Simulation summary

At the r2SCAN level, Cu2Ga2Te3S (C2, No. 5) shows a mean atomic volume of 24.9 A^3/atom.
According to PBEsol, Sr2Lu2Cu2Se3S3 (Cm, No. 8) (+1.5% uniaxial deformation along [010]) has a mean atomic volume of 21.7 A^3/atom.
According to rVV10, Al3As3Si3SeS2 (P31m, No. 157) has a mean atomic volume of 23.7 A^3/atom.
At the r2SCAN+SOC level, MoWSi2C4 (P3m1, No. 156) shows a mean atomic volume of 11.5 A^3/atom.
At the PBEsol level, Ta2Pt3 (I4/mmm, No. 139) shows a mean atomic volume of 15.7 A^3/atom.
According to optB86b-vdW, L12 PtPd3 (Pm-3m) (-3% biaxial strain in the (001) plane) has a mean atomic volume of 14.7 A^3/atom.
According to mBEEF, Ti2Pt2SiGe (P-4m2) has a mean atomic volume of 16.8 A^3/atom.
At the r2SCAN level, NbPd (Pmma, No. 51) shows a mean atomic volume of 16.2 A^3/atom.